Calculated properties

With rVV10, we obtain for HfS2 (#186) a lowest optical phonon at the zone centre (negative if imaginary) of 18.71 cm⁻¹.
With EAM (force field), we obtain for MgAg2Al2 (#12) (at 3 GPa) (remark: doubtful: it relaxed to a cell whose proportions differ from the given one's by over 8%) a lowest optical phonon at the zone centre (negative if imaginary) of 32.79 cm⁻¹.
With MACE-MPA-0 (machine-learned potential), we obtain for MgYGaGe2 (#156) a lowest optical phonon at the zone centre (negative if imaginary) of 80.97 cm⁻¹.
With r2SCAN, we obtain for PbCd3Se3Te (#25) (+1.5% biaxial strain in the (010) plane) a lowest optical phonon at the zone centre (negative if imaginary) of 23.46 cm⁻¹, a mean electronic relative permittivity of 6.810 and a long-wavelength refractive index (mean over directions) of 2.610.